{"compound": "NdMg2Ni9", "space_group": "#166", "method": "r²SCAN", "G-modulus [GPa]": 69, "modulus of elasticity [GPa]": 178}
{"compound": "LaNi4Rh", "space_group": "#65", "system": "(0 4 1) slab", "method": "r²SCAN", "surface energy γ [J m⁻²]": 1.9}
{"compound": "Na6Li2MnO6", "space_group": "#148", "method": "r²SCAN", "magnetic moment [μB/atom]": 0.2}
{"compound": "Sc3RuC4", "space_group": "#71", "system": "(1 0 0) slab", "method": "PBEsol", "E_vac − E_F [eV]": 3.5}